Computed values

LAK on r2SCAN geometries gives carbon-doped InAlP2 (P-4m2) containing 6.8×10²⁰ cm⁻³ of substitutional C_In (6.25% of that sublattice) (ordered alloy, periodic neutral dopants, undoped r2SCAN lattice, site symmetry m, no SOC) (remark: not checked against measurements; another form is close in energy, and other methods may prefer it) a host-core-aligned shift of the valence band maximum (VBM) with doping of 0.052 eV, an unfolded spectral weight of the valence band maximum of 73 %, a percentage contribution of carbon to the valence band maximum (VBM) of 0.3 %, an exchange splitting of the valence band maximum (minority minus majority spin) of 0.024 eV, a CBM energy of the doped crystal relative to the pristine CBM, after alignment at the host cores of 0.069 eV and a spectral weight retained by the conduction band edge of 72 %. RPBE gives a lone Y ad-atom on Fe(100) a minimum adatom–Fe distance at the TS of the lowest-barrier hop of 2.52 Å, an elevation above the unadsorbed surface's outermost atom at the activated state of the easiest hop of 1.68 Å, a q_Bader at the saddle point of the easiest hop of 1.12 e and a magnitude of the Hirshfeld atomic spin population N↑ − N↓ of the adatom at the easiest hop's saddle point of 0.27 μ_B. PBE0-D3(BJ) on r2SCAN+rVV10 geometries predicts that the reaction Sn-O + NH3 → Sn-NH2 + H-O of one molecule with one Sn-O bond in amorphous SnO2 (at one 2.06 Å bond picked as typical, with the attacked Sn bonded to 5 O, and the leaving O to 3 Sn at angles of 119° and 131° to the bond) (remark: not checked against measurements; a learned potential made the glass; other bonds change too; the search is unsure in glasses with a metal) has a relative energy ΔE of the reactant complex (free gas + empty glass = 0) of 1.81 eV. LDA gives the polar Pca2₁ phase of ZrO2 with 6.25 cat.% Ca and 12.5 cat.% Nb (fully relaxed, one Zr26Nb4Ca2O64 SQS, uniform switching through the tetragonal P4_2/nmc structure) (remark: not checked against measurements) a ferroelectric switching barrier of 30.8 meV per formula unit, a total energy change on polarization reversal with the dopant configuration frozen of -12.4 meV per formula unit and a Ps = ΔP/2 along the c axis of 55.1 μC/cm2.